DFT results

transition-state theory on HSE06-D3(BJ)//r²SCAN+rVV10 (no better than guessing on published processes) run on Cu2O(100) representing native copper oxide (bridging OH density 5.6 nm⁻²) versus a-SiO2 (OH density 4.1 nm⁻²), initial uptake of HfCl4 with no inhibitor, precursor at 10 Pa (remark: r2SCAN+rVV10 missed its lab check on sticking probabilities; first steps on ideal surfaces, not a film's selectivity; one patch of a glass that a learned potential made; the slab has a lower form; this approach missed its lab check on selectivity) finished: log₁₀ of the uptake selectivity ratio, oxidized Cu over SiO2, at 150 °C = 0.0, log₁₀ of the uptake selectivity ratio, oxidized Cu over SiO2, at 250 °C = 0.0, log₁₀ of the uptake selectivity ratio, oxidized Cu over SiO2, at 350 °C = 0.0